DFT results

Within hybrid DFT (HSE06), Ti2AlN (P6_3/mmc, No. 194) is found to have a density of states within about 0.2 eV of the Fermi level of 0.359 states/eV per atom.
Ir3Si (I4/mcm) (-3% biaxial strain in the (110) plane, other dimensions held) was studied in DFT (r2SCAN), where its density of states within about 0.2 eV of the Fermi level equals 0.491 states/eV per atom, its energy relative to the unstrained cell equals 65.94 meV/atom and its mean in-plane stress, positive in tension equals -27.50 GPa.